Simulation summary

crystal & symmetry & method & result \\
\hline
Ag3FeO4 & I-42m & HSE06 & highest Fe on-site moment magnitude within atom-centered spheres 3.48 μB; highest Ag on-site moment magnitude within atom-centered spheres 0.28 μB; highest O on-site moment magnitude within atom-centered spheres 0.10 μB \\
MgFeCr4O8 & Cm & HSE06 & highest Fe on-site moment magnitude within atom-centered spheres 3.32 μB; highest Cr on-site moment magnitude within atom-centered spheres 2.47 μB \\